When orthorhombic AcTe3 (#63) is calculated with r2SCAN+rVV10, the net moment is 0.00 μB per atom.

When Sr2PbB6S12 (Cc) is calculated with r2SCAN, the net moment is 0.00 μB per atom.

We ran r2SCAN on Ba3Zr2O7 (I4/mmm) and found that its net moment is 0.00 μB per atom.

We ran r2SCAN on Li2PbSnS4 (I-42m) and found that its net moment is 0.00 μB per atom.